r2SCAN molecular dynamics run on Si (Fd-3m, cubic), silicon recoil atom, struck atom bonded to 4 Si, 144 atoms per cell, 0 K, momentum transfer along [0.77 -1 0.16], 43° off the direction to a bonded atom, Si lying 3.8 Å downrange at a lateral offset of 0.7 Å (remark: not checked against measurements; may be too low, as the damage wasn't relaxed; from the kinematics of one head-on collision with a free atom) finished: threshold H ion energy for any lasting displacement damage = 102 eV, threshold He ion energy for any lasting displacement damage = 31.4 eV, threshold B ion energy for any lasting displacement damage = 17.1 eV, threshold F ion energy for any lasting displacement damage = 14.2 eV, threshold Ar ion energy for any lasting displacement damage = 14.1 eV, threshold As ion energy for any lasting displacement damage = 17.3 eV